First-principles data

According to DD-PBE0 on HSE06 geometries, the point defect Zn_Sn in rutile SnO2 in P42/mnm (charge 0, spin 1, about C2v symmetry, nucleus: Zn with 4 O at 1.98 to 2.08 Å, part of the defect, 2.32 Å from the atom with the most spin) (remark: a lower, rearranged state exists) has a quadrupole coupling constant of ⁶⁷Zn of 18.8 MHz and an integrated spin magnetization in the atom's Voronoi volume of -0.006 electrons.
According to HSE06, the Zn_Ga–V_As center in GaAs (charge +1, spin 1/2, about Cs symmetry, nucleus: Zn with 3 As at 2.39 Å, part of the defect, 4.26 Å from the atom with the most spin) (remark: this charge is never the stable one) has a quadrupole coupling constant of ⁶⁷Zn of 54.2 MHz, an asymmetry parameter of the electric-field-gradient (EFG) tensor of 0.02, an integrated spin magnetization in the atom's Voronoi volume of 0.045 electrons and a N_p↑ − N_p↓ in the atom's PAW sphere of 0.005 electrons.